First-principles data

With r2SCAN+rVV10, we obtain for a gain peak (mostly the Ge-H stretch of GeH bonded to Ge and Si) in the infrared difference spectrum (after less before, reacting groups only, field normal to the surface, 20 cm-1 line width) of the step GeH3* → GeH* + H2(g) (at the two atoms of one dimer (Ge-GeH3 and Ge-H)) on Si(001)-2×1 with adsorbed H on all spectator sites (2.4 nm² per periodic cell) (remark: not checked against measurements; this method's intensities are noisy on Si and Ge, and weak ones by twofold or more; the product may have lower forms) an infrared intensity gained (per cell, as that of one line of the same height) of 16 km/mol.

With r2SCAN+rVV10, we obtain for a gain peak (mostly the antisymmetric C-H stretch of CH3 bonded to C) in the infrared difference spectrum (after less before, reacting groups only, field normal to the surface, 20 cm-1 line width) of the step O-H* + Si(nPr)(OMe)3 → O-Si(nPr)(OMe)2* + MeOH on OH-terminated α-cristobalite SiO2(101) with 4.9 single Si-OH groups per nm² (1.6 nm² per periodic cell) (remark: not checked against measurements; the product may have lower forms) an infrared intensity gained (per cell, as that of one line of the same height) of 26 km/mol.